Calculated properties

Within PBEsol on HSE06 geometries, Si on C's site (charge 0; 2.0 Å into the 4H-SiC from the interface; nearest its centre are Si at 0.0 Å, C at 2.0 Å and Si at 2.2 Å) in a stack of SiO2/4H-SiC(11-20) (remark: atoms' shifts narrowly missed their lab check; one small model of the interface) is found to have an initial-state C 1s binding-energy shift caused by the defect (one atom 3.0 Å from the defect's centre, the lower in value of 2 sorts there) of -0.41 eV, an initial-state C 1s binding-energy shift caused by the defect (one atom 3.0 Å from the defect's centre, the higher in value of 2 sorts there) of -0.28 eV, an initial-state Si 2p binding-energy shift caused by the defect (one atom 3.1 Å from the defect's centre, the lower in value of 2 sorts there) of -0.08 eV, an initial-state Si 2p binding-energy shift caused by the defect (one atom 3.1 Å from the defect's centre, the higher in value of 2 sorts there) of 0.42 eV, an initial-state C 1s binding-energy shift caused by the defect (one atom 3.1 Å from the defect's centre) of 0.12 eV and an initial-state Si 2p binding-energy shift caused by the defect (one atom 3.2 Å from the defect's centre) of 0.12 eV.